Computed values

1. Ba2AcRhO6 (C2/m): r²SCAN mean combined spin moment of each Rh atom and the polarization it induces 1.99 μB
2. NaMoTeO6 (P-31c): r²SCAN mean combined spin moment of each Mo atom and the polarization it induces 0.81 μB
3. wurtzite-stannite Cu2MnSiS4: r²SCAN mean combined spin moment of each Mn atom and the polarization it induces 5 μB
4. FeCuP (P4/nmm): r²SCAN (remark: With all its spins parallel, the crystal lies 22 meV per spin above this order in r2SCAN, which is far less than in the model. So its spins don't follow the model, and none of these values can be relied on) mean combined spin moment of each Fe atom and the polarization it induces 1.08 μB
5. double perovskite Ba2NiMoO6: r2SCAN+U mean combined spin moment of each Ni atom and the polarization it induces 2 μB
6. CaCuTeO5 (C2/c): r2SCAN+U mean combined spin moment of each Cu atom and the polarization it induces 1 μB
7. NbCrP (P-62m): r²SCAN mean combined spin moment of each Cr atom and the polarization it induces 1.67 μB
8. MgCo5MnO12 (P1): r2SCAN+U+rVV10 mean combined spin moment of each Mn atom and the polarization it induces 3 μB
9. Bi2NiTiO6 (P21/c): r2SCAN+U mean combined spin moment of each Ni atom and the polarization it induces 2 μB
10. CoCrTeO6 (P-31c): r²SCAN mean combined spin moment of each Co atom and the polarization it induces 3.24 μB, mean combined spin moment of each Cr atom and the polarization it induces 2.24 μB
11. Sr2ErReO6 (Fm-3m): r²SCAN mean combined spin moment of each Re atom and the polarization it induces 1.97 μB
12. RuO2 (Pbcn): r²SCAN mean combined spin moment of each Ru atom and the polarization it induces 1.31 μB
13. FeTiV4O12 (C2): r2SCAN+U mean combined spin moment of each Fe atom and the polarization it induces 4 μB
14. HfZr3Co2 (Fmm2): r²SCAN mean combined spin moment of each Co atom and the polarization it induces 0.60 μB
15. YCo3C (Pm-3m): r²SCAN mean combined spin moment of each Co atom and the polarization it induces 1.21 μB
16. CsMnCr(CN)6 (F-43m): r²SCAN mean combined spin moment of each Mn atom and the polarization it induces 4.94 μB, mean combined spin moment of each Cr atom and the polarization it induces 2.94 μB
17. Mn2(SO3)(OH)2 (Pnma): r2SCAN+U mean combined spin moment of each Mn atom and the polarization it induces 5 μB
18. Na2CoO3 (C2/m): r2SCAN+U mean combined spin moment of each Co atom and the polarization it induces 1 μB
19. AcMgOsO6 (P312): r²SCAN mean combined spin moment of each Os atom and the polarization it induces 1 μB
20. CoMnS4 (P21/c): r²SCAN mean combined spin moment of each Co atom and the polarization it induces 2.39 μB, mean combined spin moment of each Mn atom and the polarization it induces 4.55 μB
21. RbTlAgF6 (C2): r²SCAN mean combined spin moment of each Ag atom and the polarization it induces 1 μB
22. Hf4MnRu3 (P4/mmm): r²SCAN mean combined spin moment of each Mn atom and the polarization it induces 0.23 μB
23. Y12Ni6Sn (Im-3): r²SCAN mean combined spin moment of each Ni atom and the polarization it induces 0.29 μB
24. Rb3Fe2Cl8 (C2/m): r²SCAN mean combined spin moment of each Fe atom and the polarization it induces 4.48 μB
25. Na2RhH2F8 (C2/m): r²SCAN mean combined spin moment of each Rh atom and the polarization it induces 1 μB
26. CaVGe3 (P63/mmc): r²SCAN (remark: With all its spins parallel, the crystal lies 1.1 meV per spin above this order in r2SCAN, which is far less than in the model. So its spins don't follow the model, and none of these values can be relied on) mean combined spin moment of each V atom and the polarization it induces 0.43 μB
27. CuAl2O4 (I41/amd): r2SCAN+U mean combined spin moment of each Cu atom and the polarization it induces 1 μB
28. SrAg2RhF8 (P2/m): r²SCAN mean combined spin moment of each Rh atom and the polarization it induces 1 μB
29. AlCrO4 (Cmmm): r²SCAN mean combined spin moment of each Cr atom and the polarization it induces 1 μB
30. MnRh2Se4 (Fd-3m): r²SCAN mean combined spin moment of each Mn atom and the polarization it induces 4.86 μB
31. Li2MnI4 (I-42m): r2SCAN+U+rVV10 mean combined spin moment of each Mn atom and the polarization it induces 5 μB
32. scheelite-type TbCrO4: r2SCAN+U mean combined spin moment of each Cr atom and the polarization it induces 1 μB